Calculated properties

vdW-DF-cx predicts that orthorhombic BiSeS (#36) has a density of 6.92 g/cm³ and an energy above competing phases of 24 meV/atom.